Sc<sub>2</sub>NiAg intermetallic (P4/mmm) by r2SCAN → bare conduction-electron plasma energy E<sub>p</sub> 5.58 eV, position of the lowest plasmon resonance 11.80 eV, Q<sub>LSP</sub> (−ε′/ε″) at 633 nm 0.21, fraction of incident sunlight absorbed by an opaque specimen 41 %, fraction of daylight transmitted by a 10-nm-thick film 50 %, spectral extent of optical hyperbolicity 0.00 eV